rev-vdW-DF2 run on reaction Hf(N(CH3)2)3(NH3)(Cp)* → Hf(N(CH3)2)3(Cp)* + NH3* on Hf/N-terminated HfN(100) finished: Hf-N distance in the transition state (breaking bond) = 2.71 Å, magnitude of the transition state's imaginary frequency (rigid slab) = 60 cm-1, net Bader charge on the adsorbate in the transition state = -0.83 e, zero-point correction to the forward barrier = -0.05 eV